Simulation summary

TM gives orthorhombic BaPd$_{2}$Zn (Pmmn) a theoretical energy gap of 0.00 eV.
r2SCAN meta-GGA gives orthorhombic Nb$_{3}$Ru$_{5}$Ni$_{4}$ (Pmmm) (-1% (100) biaxial strain) a N(E) within ~0.4 eV of E$_{F}$ of 0.770 states/eV per atom, an energy relative to the unstrained structure of 3.221 meV atom⁻¹ and an average in-plane stress (tensile positive) of -3.967 GPa.
HSEsol predicts that a two-dimensional structure of TiCl$_{3}$ has a largest local spin magnetic moment μ$_{spin}$ of 0.919 μB.
AM05 predicts that rhombohedral Ru$_{2}$AgSn$_{4}$ (R$\bar{3}$m) has a N(E) within ~0.2 eV of E$_{F}$ of 0.593 states/eV per atom.
HSE06 hybrid DFT gives Rh4PtNi (Pm) a net spin moment of 1.17 μ_B/atom.
DFT-LDA predicts that Pt3PdSe8 (R-3m) has a N(E) within ~0.4 eV of E$_{F}$ of 0.196 states/eV per atom.
r2SCAN meta-GGA gives orthorhombic Ba$_{3}$Sb$_{2}$Si$_{2}$ (Immm) a density of 4.880 g/cm3, an average nearest-neighbor distance of 2.985 Å, a lattice parameter a of 4.981 Å, a lattice parameter b of 5.021 Å, a unit-cell parameter c of 19.37 Å and a mean distance d$_{avg}$ of the 2 nearest atoms from the Sb site of 2.830 Å.
r²SCAN+D3(BJ) predicts that PbZn5S6 (P3m1) has a direction-averaged hole mass m$_{h}$ (harmonic mean) of 0.567 mₑ.